formula & space group & case & functional & remark & result \\
\hline
tetragonal Ba$_3$TiO$_5$ & #130 & - & HSE06 hybrid DFT & - & calculated smallest valence-to-conduction band separation at the same k-point 4.53 eV; calculated E$_{gap}$ with SO coupling 4.52 eV; theoretical density 5.49 g/cc; energy above the lowest-energy combination of other phases -5 meV atom⁻¹ \\
triclinic Nd$_7$B$_8$C$_8$Te$_2$SeS$_2$ & #1 & - & r2SCAN+rVV10 & - & theoretical density 6.19 g/cc; energy above the lowest-energy combination of other phases 24 meV atom⁻¹; N(E$_F$) 0.16 per eV per atom \\
4H-BaMnO3 & P63/mmc & - & HSE06 hybrid DFT & - & calculated smallest valence-to-conduction band separation at the same k-point 3.41 eV \\
YWN3 & Ia-3 & - & HSE06 hybrid DFT & - & calculated smallest valence-to-conduction band separation at the same k-point 2.19 eV \\
monoclinic CaAl$_2$ThO$_6$ & #11 & - & HSE06 hybrid DFT & - & calculated band gap E$_g$ 6.31 eV \\
cation-ordered orthorhombic zinc titanium nitride & - & (210) surface & r2SCAN+rVV10 & may be polar & surface energy γ 2.07 J/m^2 \\
Ga6Te5Se & Cmc21 & (113) surface & r2SCAN+rVV10 & - & surface energy γ 0.55 J/m^2 \\
orthorhombic Tc$_3$NiPd$_2$ & #59 & - & r2SCAN meta-GGA & - & magnetization M 0.00 μB/atom \\
rhombohedral Y$_4$N$_3$F$_3$ & #155 & spin polarization neglected & r2SCAN meta-GGA & - & V/N 15.8 Å3/atom \\
NbMo2Au2 & I4/mmm & - & vdW-DF-cx & - & theoretical density 13.74 g/cc; energy above the lowest-energy combination of other phases 197 meV atom⁻¹; N(E$_F$) 0.80 per eV per atom \\
cubic HfZrC & #216 & - & r2SCAN meta-GGA & - & theoretical density 9.19 g/cc; energy above the lowest-energy combination of other phases 12 meV atom⁻¹; E$_{coh}$ per atom 7.31 eV per atom; N(E$_F$) 0.30 per eV per atom \\
monoclinic Ge$_2$NbOF$_7$ & #4 & - & r2SCAN+rVV10 & - & theoretical density 4.03 g/cc; energy above the lowest-energy combination of other phases 3 meV atom⁻¹; E$_{coh}$ per atom 4.88 eV per atom \\
orthorhombic NiRhPb$_3$ & #62 & - & r2SCAN meta-GGA & - & magnetization M 0.00 μB/atom \\
monoclinic RuB$_2$ (ruthenium diboride) & #12 & (310) surface & r2SCAN meta-GGA & - & H adsorption energy (r2SCAN) -0.54 eV; S adsorption energy (r2SCAN) -1.91 eV; E$_{ads}$(H) − E$_{ads}$(S) (r2SCAN) 1.36 eV \\
rhombohedral YFe$_3$ & #166 & (0001) surface & r2SCAN meta-GGA & - & surface energy γ 1.62 J/m^2 \\
monoclinic Zr$_5$TiMo$_{12}$O$_{47}$Se & #8 & - & r2SCAN+rVV10 & - & V/N 15.5 Å3/atom \\